First-principles data

C₆H₁₂N₆O₁₀Zn in P1̄, triclinic; GW (G0W0 from r²SCAN); calculated E_gap 5.55 eV